Calculated properties

gaseous Y(MeCp)2, name: bis(methylcyclopentadienyl)yttrium / binary-encounter-Bethe (BEB) theory on G0W0 levels//ωB97X-D3(BJ) (remark: not checked against measurements) / maximum total EI cross section 36.4 Å² / electron kinetic energy at the ionisation cross-section peak (E_peak) 67 eV
gaseous MgH(NH2), name: amidohydridomagnesium / binary-encounter-Bethe (BEB) theory on G0W0 levels//ωB97X-D3(BJ) (remark: this method missed its lab check) / maximum total EI cross section 6.56 Å²
gaseous SnClI, name: chloroiodotin / binary-encounter-Bethe (BEB) theory on G0W0 levels//ωB97X-D3(BJ) (remark: this method missed its lab check) / maximum total EI cross section 13.7 Å²
gaseous MgClI, name: chloroiodomagnesium / binary-encounter-Bethe (BEB) theory on Hartree-Fock orbitals with an ωB97M-V threshold (remark: this method missed its lab check) / maximum total EI cross section 11.3 Å²